DFT results

DFT-PBEsol gives Nb4OP2 [P-6m2] (at 4 GPa) a density of states within about 0.2 eV of the Fermi level of 0.468 states/eV per atom.